Simulation summary

Task: estimate the r²SCAN result for In substituting for Cd in Cd4Se3S (P-43m) (1 in 16).
Answer: unit-cell parameter a 6.096 Å, average bond length at the dopant site (4 nearest neighbors) 2.622 Å and relative change in volume per atom 1.107 %

Q: What does GGA-PBE give for substitutional La on the Mg site in tetragonal ordered Mg$_{0.5}$Zn$_{0.5}$O (P$\bar{4}$m2) (under +2% of biaxial strain in the (001) plane, 1 in 8)?
A: The unit-cell parameter a is 3.350 Å, the c is 4.587 Å, the average bond length at the dopant site (4 nearest neighbors) is 2.276 Å and the relative change in volume per atom is 4.100 %.